1. TiCu4Zn in Pmmm: r2SCAN Ti 3d contribution to N(EF) in states per eV per Ti atom 1.45, Cu 3d contribution to N(EF) in states per eV per Cu atom 0.10, Zn 3d contribution to N(EF) in states per eV per Zn atom 0.008
2. CaLa2ZnN in P4/mmm: r²SCAN+rVV10 Ca 3d contribution to N(EF) in states per eV per Ca atom 0.43, La 5d contribution to N(EF) in states per eV per La atom 1.21, La 4f contribution to N(EF) in states per eV per La atom 0.082, Zn 3d contribution to N(EF) in states per eV per Zn atom 0.012, N 2p contribution to N(EF) in states per eV per N atom 0.044
3. Sr2PtSi2 in C2/m: r2SCAN Sr 4d contribution to N(EF) in states per eV per Sr atom 0.42, Pt 5d contribution to N(EF) in states per eV per Pt atom 0.27, Si 3p contribution to N(EF) in states per eV per Si atom 0.49
4. PdAg2Au2 in P-1: r2SCAN Pd 4d contribution to N(EF) in states per eV per Pd atom 0.32, Ag 4d contribution to N(EF) in states per eV per Ag atom 0.044, Au 5d contribution to N(EF) in states per eV per Au atom 0.071
5. V6WAl in Pm-3: r2SCAN V 3d contribution to N(EF) in states per eV per V atom 0.99, W 5d contribution to N(EF) in states per eV per W atom 0.44, Al 3p contribution to N(EF) in states per eV per Al atom 0.087
6. ZrIrPtZn in I-4m2: r2SCAN Zr 4d contribution to N(EF) in states per eV per Zr atom 0.44, Ir 5d contribution to N(EF) in states per eV per Ir atom 0.23, Pt 5d contribution to N(EF) in states per eV per Pt atom 0.13, Zn 3d contribution to N(EF) in states per eV per Zn atom 0.009
7. CoGeAs in P21/c: r2SCAN Co 3d contribution to N(EF) in states per eV per Co atom 0.40, Ge 4s contribution to N(EF) in states per eV per Ge atom 0.024, Ge 4p contribution to N(EF) in states per eV per Ge atom 0.22, As 4s contribution to N(EF) in states per eV per As atom 0.013, As 4p contribution to N(EF) in states per eV per As atom 0.25
8. Y2HfPt2 in P4/mbm: r2SCAN Y 4d contribution to N(EF) in states per eV per Y atom 0.96, Hf 5d contribution to N(EF) in states per eV per Hf atom 0.97, Pt 5d contribution to N(EF) in states per eV per Pt atom 0.17
9. Ca3NiPt8 in R-3m: r2SCAN Ca 3d contribution to N(EF) in states per eV per Ca atom 0.098, Ni 3d contribution to N(EF) in states per eV per Ni atom 0.81, Pt 5d contribution to N(EF) in states per eV per Pt atom 0.56
10. Sr3ZnIn in Cmcm: r2SCAN Sr 4d contribution to N(EF) in states per eV per Sr atom 0.58, Zn 3d contribution to N(EF) in states per eV per Zn atom 0.007, In 5s contribution to N(EF) in states per eV per In atom 0.020, In 5p contribution to N(EF) in states per eV per In atom 1.00
11. CaCo3B2 in P6/mmm: r2SCAN Ca 3d contribution to N(EF) in states per eV per Ca atom 0.13, Co 3d contribution to N(EF) in states per eV per Co atom 0.36, B 2p contribution to N(EF) in states per eV per B atom 0.12
12. Sc3I7Br in P3m1: r²SCAN+rVV10 Sc 3d contribution to N(EF) in states per eV per Sc atom 1.24, I 5p contribution to N(EF) in states per eV per I atom 0.033, Br 4p contribution to N(EF) in states per eV per Br atom 0.054
13. Sr2Rh4PtB4 in Fmmm: r2SCAN Sr 4d contribution to N(EF) in states per eV per Sr atom 0.062, Rh 4d contribution to N(EF) in states per eV per Rh atom 0.092, Pt 5d contribution to N(EF) in states per eV per Pt atom 0.11, B 2p contribution to N(EF) in states per eV per B atom 0.082
14. ZrRuGa in P-62m: r2SCAN Zr 4d contribution to N(EF) in states per eV per Zr atom 0.84, Ru 4d contribution to N(EF) in states per eV per Ru atom 0.58, Ga 4s contribution to N(EF) in states per eV per Ga atom 0.035, Ga 4p contribution to N(EF) in states per eV per Ga atom 0.55
15. Zr5Pb3Se in P63/mcm: r2SCAN Zr 4d contribution to N(EF) in states per eV per Zr atom 0.57, Pb 6s contribution to N(EF) in states per eV per Pb atom 0.002, Pb 6p contribution to N(EF) in states per eV per Pb atom 0.050, Se 4p contribution to N(EF) in states per eV per Se atom 0.037
16. ThMn12-type ZrFe12 in I4/mmm: r2SCAN Zr 4d contribution to N(EF) in states per eV per Zr atom 0.32, Fe 3d contribution to N(EF) in states per eV per Fe atom 0.44
17. FeRh2B in Pnma: r2SCAN Fe 3d contribution to N(EF) in states per eV per Fe atom 0.84, Rh 4d contribution to N(EF) in states per eV per Rh atom 0.30, B 2p contribution to N(EF) in states per eV per B atom 0.16
18. Hf6Ga2B in P-62m: r2SCAN Hf 5d contribution to N(EF) in states per eV per Hf atom 0.91, Ga 4s contribution to N(EF) in states per eV per Ga atom 0.014, Ga 4p contribution to N(EF) in states per eV per Ga atom 0.23, B 2p contribution to N(EF) in states per eV per B atom 0.16
19. Ti6NbZn in P4/mmm: r2SCAN Ti 3d contribution to N(EF) in states per eV per Ti atom 1.21, Nb 4d contribution to N(EF) in states per eV per Nb atom 0.61, Zn 3d contribution to N(EF) in states per eV per Zn atom 0.019
20. PuAs in Pm-3m: r2SCAN Pu 6d contribution to N(EF) in states per eV per Pu atom 0.21, Pu 5f contribution to N(EF) in states per eV per Pu atom 1.21, As 4s contribution to N(EF) in states per eV per As atom 0.001, As 4p contribution to N(EF) in states per eV per As atom 0.065
21. Ni8Ir2Zn in C2/m: r2SCAN Ni 3d contribution to N(EF) in states per eV per Ni atom 0.99, Ir 5d contribution to N(EF) in states per eV per Ir atom 0.94, Zn 3d contribution to N(EF) in states per eV per Zn atom 0.014
22. Ba2Pt6GaAl in R-3m: r2SCAN Ba 5d contribution to N(EF) in states per eV per Ba atom 0.11, Pt 5d contribution to N(EF) in states per eV per Pt atom 0.15, Ga 4s contribution to N(EF) in states per eV per Ga atom 0.004, Ga 4p contribution to N(EF) in states per eV per Ga atom 0.17, Al 3p contribution to N(EF) in states per eV per Al atom 0.093
23. YScGa4 in Immm: r2SCAN Y 4d contribution to N(EF) in states per eV per Y atom 0.74, Sc 3d contribution to N(EF) in states per eV per Sc atom 0.82, Ga 4s contribution to N(EF) in states per eV per Ga atom 0.014, Ga 4p contribution to N(EF) in states per eV per Ga atom 0.17
24. Y3CoAl3Si2 in P-62m: r2SCAN Y 4d contribution to N(EF) in states per eV per Y atom 0.39, Co 3d contribution to N(EF) in states per eV per Co atom 0.49, Al 3p contribution to N(EF) in states per eV per Al atom 0.13, Si 3p contribution to N(EF) in states per eV per Si atom 0.076